{"compound": "baddeleyite-type hafnium oxide", "system": "substitutional In on the Hf site neighboring substitutional N on the O site (In_{Hf}–N_{O}), charge +3, spin 1/2, on the O site with 3 Hf at a mean 2.08 Å, about C1 symmetry, nucleus: In with 6 O at 2.07 to 2.26 Å, part of the defect, 2.93 Å from the atom with the most spin", "method": "DD-PBE0 on HSE06 geometries", "remark": "the isotropic part lacks core polarization", "¹¹⁵In isotropic hyperfine constant [MHz]": -7.17, "axial hyperfine parameter b for indium-115 (with A∥ = a + 2b) [MHz]": 0.48}